DFT results

PBE+D3(BJ) run on trigonal Ga1 S3 Sc1 (P3m1), isolated sheet, 3 layers finished: average nearest-neighbour interatomic distance = 2.354 Å, z_max − z_min of the atomic positions = 24.08 Å, average interlayer spacing = 9.014 Å
PBEsol run on orthorhombic NiGe, (001) face, 5.7 Å film finished: average nearest-neighbour interatomic distance = 2.316 Å, slab thickness between the outermost nuclei = 4.438 Å, shortest interatomic distance d_min = 2.303 Å